Simulation summary

formula & space group & case & theory & remark & result \\
\hline
a free-standing (0001) film of 6 cation layers cut from α (corundum, R-3c) Ga2O3 & - & indexed on a 5.0 × 5.0 × 13.4 Å cell, with 1 H2O taken up on each face per 22 Å² cell & one-shot HSE06 on r2SCAN+rVV10 orbitals and geometries & not checked against measurements; sensitive to the arrangement of H; the k-mesh can miss a band edge & average ionization potential of the two surfaces 8.68 eV; Eea averaged over the two sides 3.88 eV; computed bandgap (counting any surface states) 4.80 eV \\
gas-phase abstraction Ir(acac)(cod) + H → Ir(CH3C(O)CHC(CH2)O)(cod) + H2 & - & acac: acetylacetonate, cod: 1,5-cyclooctadiene & PBE0-D3(BJ)//ωB97X-D3(BJ) & the same calculation in ωB97M-V missed its lab check on activation energies & ΔH‡ (298 K, doublet path, vs. separated reactants) 14.4 kJ/mol \\
gas-phase reaction TiCp2Cl2 + HF → TiCp2FCl + HCl & - & - & CCSD(T)//PBE0-D3(BJ) & not checked against measurements & ΔrH(298 K) -1.8 kJ/mol \\
Al3Sc & Pm-3m & Mn on Sc's site & RPBE on r2SCAN geometries & not checked against measurements & heat of solution of manganese (references: bulk Mn and bulk Sc) 1.71 eV \\
diamond cubic Si & - & N-F pair (N_{Si}–F_{i}), charge 0, atom: Si with 1 N at 1.84 Å and 3 Si at 2.34 to 2.45 Å, 1.8 Å from the defect & HSE06 ΔSCF on r2SCAN geometries & such values missed their lab check; one k-point can split like atoms by about 0.3 eV; the frozen core may make Si's shifts 10 to 20% too large & Si 2p binding energy shift with respect to the pristine bulk 0.93 eV \\
HF-mediated Si–Ge bond hydrolysis in SiH2(GeH3)–GeH3 (SiGe cluster model) in water & - & 3 additional explicit water molecules, 1 M etchant, direct pathway without adduct formation & ωB97M-V/C-PCM//B3LYP-D4 & this method missed its lab check; the change with temperature is unreliable; ωB97M-V's barriers for Ge and SiGe are far above those from measured etch rates & base-10 logarithm of the per-bond Eyring rate in s⁻¹ at 80 °C and an etchant concentration of 1 mol L⁻¹ -8.8 \\
rearranged form of bare C54-TiSi2(001), after adsorbing 7.7 Cl per nm² & - & reaction 1/2 Cl2(g) → Cl(surface), 1.57 nm² supercell & r2SCAN+rVV10 & not checked against measurements; a rebuilt layer, which a real surface needn't reach & mean reaction energy between zero coverage and this coverage -2.45 eV; mean energy of reaction for raising the coverage from 5.1 per nm² to this value -1.76 eV \\
reaction MoF3Cl(g) + e⁻ → MoF3(g) + Cl⁻(g) & - & - & B2GP-PLYP-D3(BJ)//ωB97X-D3(BJ) & not checked against measurements & thermochemical reaction threshold ΔE(0 K) -0.21 eV \\